DFT results

Compound  Symmetry  Case  Theory  Result
VTi3C2N2  #8  (010) facet, slab thickness = 5.9 Å  HSE06  theoretical bandgap 0.00 eV
TiSi3O8  #143  neutral Si interstitial (Si_i), simulation box of 36 atoms  HSE06  maximum change in position of a host atom 0.559 Å
Ta2W  P-3m1  (11-20) surface, 9.1 Å film  HISS  theoretical bandgap 0.00 eV
Pd6Ge2As  #189  (10-10) facet, slab thickness = 17.8 Å  HSE03  theoretical bandgap 0.00 eV
Sc4C2SSe  Amm2  -  r2SCAN  V/N 15.9 Å3/atom
Cd2SnO4  C2/m  -  HSE06  theoretical widest DOS gap near the Fermi level EF 1.969 eV; theoretical occupied-unoccupied gap 1.969 eV
HfGa2  Cmmm  (100) surface, 5.9 Å film  PBEsol  E_surf 1.71 J m⁻²
AgPd8Fe2  #12  (100) facet, slab thickness = 19.8 Å  PBEsol  average DOS within approximately ±0.2 eV of the Fermi level 0.773 states/eV per atom; spin polarisation near the Fermi level -45.80 %